DFT results

Q: What does HSE06 hybrid DFT give for a (110) film of Ti3WRu2 (about 9 Å thick, with Ir for the outermost Ru)?
A: The work function φ is 4.71 eV.

Q: What does HSE06 hybrid DFT give for Ni8Sb(110) [#139] (10.6 Å thick film) (remark: doubtful)?
A: The work function φ is 4.41 eV.

Q: What does DFT (PBEsol) give for CaLaPd4Ga2(11-20) [#187] (8.7 Å thick film)?
A: The work function φ is 3.68 eV.

Task: estimate the HSE06 hybrid DFT result for a (001)-oriented film of Ti2Nb (t ≈ 13 Å, outermost Ti atoms replaced with Hf).
Answer: work function φ 3.28 eV

Q: What does DFT-LDA give for TiCo5(100) [#65] (7.0 Å thick film) (remark: doubtful)?
A: The work function φ is 4.68 eV.

Task: estimate the vdW-DF result for AuAgSn2(001) [#11] (14.1 Å thick film).
Answer: work function φ 3.99 eV

Task: estimate the HSE12s result for PtCu2Al(110) [#216] (4.2 Å thick film).
Answer: work function φ 4.72 eV

Task: estimate the DFT (PBEsol) result for a (10-10)-oriented film of Sr2LaAg6 (approximately 14 Å in thickness, {11-20}-oriented in the parent hexagonal frame, cadmium in place of the outermost silver).
Answer: work function φ 3.58 eV

Q: What does r2SCAN meta-GGA give for the (110) surface of Ti2MoAl [P4/mmm] (6.8 Å film)?
A: The work function φ is 4.58 eV.

Task: estimate the BLYP result for Nb5Se4(110) [#87] (7.0 Å thick film).
Answer: work function φ 3.26 eV

Q: What does HSEsol give for the (010) surface of Ir2Sn3 [C2/c] (12.0 Å film)?
A: The work function φ is 4.34 eV.

Q: What does HISS give for V2ZnN(10-10) [#194] (9.9 Å thick film)?
A: The work function φ is 4.12 eV.

Task: estimate the DFT (PBEsol) result for a (100)-oriented film of Au2Ag12In5 (≈13-Å-thick layer with the outermost In substituted by Pd, indices in the ordered crystal's lattice basis).
Answer: work function φ 4.47 eV

Q: What does r2SCAN meta-GGA give for Ag3Al5(110) [#123] (10.1 Å thick film)?
A: The work function φ is 4.34 eV.

Task: estimate the HSE06 hybrid DFT result for Hf8C2N3(110) [#12] (11.0 Å thick film).
Answer: work function φ 3.05 eV

Task: estimate the DFT-LDA result for a (100)-oriented film of V5Mo2 (approximately 9 Å thick, {332} in cubic notation).
Answer: work function φ 4.10 eV

Task: estimate the DFT (PBEsol) result for RaBe2P2(100) [#139] (5.6 Å thick film).
Answer: work function φ 3.83 eV

Task: estimate the HISS result for Co3PdNi2(110) [#123] (7.1 Å thick film) (remark: doubtful: the cells may be in different spin or electronic states, so their differences needn't come from the stated change).
Answer: work function φ 4.27 eV

Q: What does HSE06 hybrid DFT give for Ta5Rh4Pt(101) [#123] (11.2 Å thick film)?
A: The work function φ is 4.06 eV.

Task: estimate the r2SCAN meta-GGA result for a (001)-oriented film of NbGe (t ≈ 10 Å, outermost Nb atoms replaced with Mn) (remark: doubtful).
Answer: work function φ 4.35 eV

Q: What does DFT (PBEsol) give for YGa3Al2(11-20) [#164] (9.0 Å thick film)?
A: The work function φ is 4.03 eV.

Task: estimate the vdW-DF result for the (110) surface of HfAuAg [P4/mmm] (5.0 Å film).
Answer: work function φ 4.05 eV

Task: estimate the r2SCAN+SOC result for the (110) surface of Ti2TaGe [P4/mmm] (7.0 Å film).
Answer: work function φ 4.49 eV

Task: estimate the r2SCAN meta-GGA result for the (110) surface of Ti2Mo2Ru [I4/mmm] (8.7 Å film).
Answer: work function φ 4.47 eV